Task: estimate the HISS result for C16H6F4N2O2 (P21/c) (remark: doubtful).
Answer: harmonic average of the effective mass of holes over crystal directions 5.980 m_0

Task: estimate the optPBE-vdW result for cobalt rhodium hydride (CoRhH6) (R-3).
Answer: harmonic average of the effective mass of holes over crystal directions 1.189 m_0

Q: What does optB86b-vdW give for strontium zirconium titanium oxide (SrZrTi2O7) (C2) (remark: doubtful)?
A: The harmonic average of the effective mass of holes over crystal directions is 3.359 m_0.

Task: estimate the rVV10 result for C8H2I4O4 (C2/m).
Answer: harmonic average of the effective mass of holes over crystal directions 1.339 m_0, G_VRH 5.92 GPa, Hill Young's modulus EH 15.56 GPa and Poisson's ratio (Hill) 0.313

Q: What does mBEEF give for SrMg2P2O8 (R-3) (remark: doubtful)?
A: The harmonic average of the effective mass of holes over crystal directions is 2.597 m_0.

Task: estimate the r²SCAN result for indium gallium aluminum nitride (In2GaAlN4) (Imm2) (under biaxial strain of -1% in the (001) plane).
Answer: harmonic average of the effective mass of holes over crystal directions 0.720 m_0, E_strained − E_unstrained 1.684 meV per atom and ⟨σ∥⟩ (tension positive) -1.923 GPa

Task: estimate the LDA result for LaPb2BiO6 (R-3) (remark: doubtful).
Answer: harmonic average of the effective mass of holes over crystal directions 3.653 m_0

Q: What does r2SCAN+rVV10 give for PtZr2S3Se3 (R3)?
A: The harmonic average of the effective mass of holes over crystal directions is 0.464 m_0.

Task: estimate the r²SCAN result for Sr2GeO2Te2 (C2/m).
Answer: harmonic average of the effective mass of holes over crystal directions 0.380 m_0

Q: What does GGA-PBEsol give for ordered Cd0.75Hg0.25Te (Fmm2) (remark: doubtful: it relaxed to a cell whose proportions differ from the given one's by over 8%)?
A: The harmonic average of the effective mass of holes over crystal directions is 0.067 m_0.

Task: estimate the mTASK result for C17H10N5O8Te4 (P-1) (remark: doubtful).
Answer: harmonic average of the effective mass of holes over crystal directions 1.445 m_0

Q: What does LDA+U give for Cd2HfZrN4 (P2/m) (on the lattice of Mg2HfZrN4) (remark: doubtful)?
A: The harmonic average of the effective mass of holes over crystal directions is 0.572 m_0.

Q: What does r2SCAN+D3(BJ) give for SiP2O6F2 (P-3) (remark: doubtful)?
A: The harmonic average of the effective mass of holes over crystal directions is 2.622 m_0.

Q: What does LDA give for LiRhS2 (R-3m)?
A: The harmonic average of the effective mass of holes over crystal directions is 1.458 m_0.

Task: estimate the GGA-PBEsol result for GeSi13 (Cm) (under 0.5 GPa pressure).
Answer: harmonic average of the effective mass of holes over crystal directions 0.211 m_0

Task: estimate the GGA-PBEsol result for Cs2SnCl3Br (I4mm).
Answer: harmonic average of the effective mass of holes over crystal directions 0.192 m_0, G_VRH 7.00 GPa, Hill Young's modulus EH 18.57 GPa, C11 42.38 GPa and C12 5.58 GPa